First-principles data

## Bi2OSe2 (P4/nmm), Ge on Bi's site
the study of a defect (r2SCAN+rVV10, against HSE06's band edges, with one trapped carrier's self-interaction removed) results
defect's formation energy in mid-gap, under the growth that favours it: 1.45 eV

## AlOF (Pnma, #62), H at an interstitial site
the study of a defect (r2SCAN, against HSE06's band edges) results
defect's formation energy in mid-gap, under the growth that favours it: 1.78 eV

## SiO₂ (Ibam, #72), Sb-for-Si substitution
the study of a defect (r2SCAN, against HSE06's band edges) results
defect's formation energy in mid-gap, under the growth that favours it: 2.41 eV

## low clinoenstatite MgSiO₃, N at an interstitial site
the study of a defect (r2SCAN, against HSE06's band edges) results
defect's formation energy in mid-gap, under the growth that favours it: 5.72 eV
interstitial's formation energy in mid-gap, from its element: 4.69 eV

## scheelite VErO₄, Cu at an interstitial site
the study of a defect (r2SCAN, against HSE06's band edges) results
defect's formation energy in mid-gap, under the growth that favours it: 1.75 eV
interstitial's formation energy in mid-gap, from its element: 1.75 eV

## Al₂Ba₃N₄ (Pnna, #52), H at an interstitial site
the study of a defect (r2SCAN+rVV10, against HSE06's band edges) results
defect's formation energy in mid-gap, under the growth that favours it: 0.53 eV

## ordered In₀.₈₇₅Al₀.₁₂₅As (F4̄3m, #216), As on the In site
the study of a defect (r2SCAN+rVV10, against HSE06's band edges) results
defect's formation energy in mid-gap, under the growth that favours it: 1.04 eV

## In₂TeSe₄ (I4/m, #87), Ti-for-Te substitution
the study of a defect (r2SCAN+rVV10, against HSE06's band edges) results
defect's formation energy in mid-gap, under the growth that favours it: 2.61 eV

## β-Ga₂Se₃, Mg-for-Ga substitution
the study of a defect (r2SCAN, against HSE06's band edges, with one trapped carrier's self-interaction removed) results
defect's formation energy in mid-gap, under the growth that favours it: 0.33 eV
defect's formation energy in mid-gap on its cheapest site, under the growth that favours it: 0.33 eV

## AgCuInGaTe4 (I-4), interstitial Fe
the study of a defect (r2SCAN+rVV10, against HSE06's band edges) results
defect's formation energy in mid-gap, under the growth that favours it: 2.05 eV
interstitial's formation energy in mid-gap, from its element: 2.05 eV

## alpha-NbBiO₄, Pt-for-Bi substitution
the study of a defect (r2SCAN, against HSE06's band edges) results
defect's formation energy in mid-gap, under the growth that favours it: 1.87 eV

## zinc-blende BP (F-43m), Pt on B's site
the study of a defect (r2SCAN, against HSE06's band edges) results
defect's formation energy in mid-gap, under the growth that favours it: 4.03 eV